First-principles data

DFT-PBEsol run on Cs2NaScCl6 double perovskite (Fm-3m), on the lattice of Cs2NaTbCl6 finished: incompressibility = 14 GPa
r²SCAN+D3(BJ) run on TiVPtTe6 (Cm, monoclinic) finished: volume per atom = 27 A^3/atom
DFT-PBEsol run on NaLiGeTeO6 (R3, rhombohedral), -1% biaxial strain parallel to (0001) finished: volume per atom = 12 A^3/atom
HLE17 run on PdCrS4 (P2/m, monoclinic) finished: DOS within ~0.2 eV of EF = 0.416 states/eV per atom, spin polarisation near the Fermi level = 42.32 %, largest atomic spin magnetic moment = 3.194 μ_B
TASK run on CaZn2O3 (Immm) finished: me* = 0.35 m_0
DFT-HSE06 run on Rb3NbSeTe3 (R3m, rhombohedral) finished: volume per atom = 43 A^3/atom
PET-MAD-S 1.6+D3(BJ) (machine-learned potential) run on Rb2Na3Br5 (C2/m, monoclinic) finished: formation energy = -2.0 eV atom⁻¹
PET-OMat-S (machine-learned potential) run on Fe3PtNi4 (C2/m, monoclinic), -3% biaxial strain parallel to (010) finished: volume per atom = 12 A^3/atom